Calculated properties

Hg₃PbSSe₃ (space group P3m1)
functional: vdW-DF3-opt2
average volume per atom: 31.0 Å3/atom

In3GaAl2Sb5P (space group Cm), on the lattice of In3GaAl2As5P
functional: LDA
calculated E_gap: 0.67 eV

FeLa₂LiO₆ (space group R3̄), (112̄0)-plane biaxial strain: -3%, cell clamped out of plane
functional: r2SCAN+rVV10
remark: not the ground state
calculated E_gap: 0.96 eV

LiRh₇ (space group Fm3̄m)
functional: MS-PBEl
average volume per atom: 13.4 Å3/atom

PbAuZr (space group Pnma), using the ZrAuSn cell parameters
functional: r²SCAN
mean nearest-neighbour (NN) spacing: 2.813 Å
average Pb-site bond length (10 nearest neighbors): 3.015 Å

SnGa₂Pt₂ (space group P3̄m1)
functional: HSE06
calculated E_gap: 0.00 eV

Lu₂Ba₂O₅ (space group Ima2)
functional: PBEsol
electron effective mass m*: 0.47 m₀

P₄SeO₇ (space group P1̄)
functional: r2SCAN+D3(BJ)
electron effective mass m*: 1.24 m₀

C2H7N3O2 (space group P-1)
functional: rVV10
lowest optical phonon frequency at Γ (imaginary shown as negative): 68.56 1/cm

Mn₃GeSn₂ (space group P6/mmm), nonmagnetic calculation
functional: PBEsol
electronic density of states near the Fermi level (within about 0.4 eV): 1.640 states/eV per atom
total energy relative to the ferromagnetically initialized calculation: 260.4 meV per Mn atom

CoCaF₅ (space group C2/m), (001) biaxial strain, ε = -3%
functional: r²SCAN
remark: doubtful
ΔE vs. the undeformed cell: 22.70 meV per atom

AuLaCaSSe₂ (space group Cmcm), at 8 gigapascals
functional: HSE06
calculated E_g (direct): 1.978 eV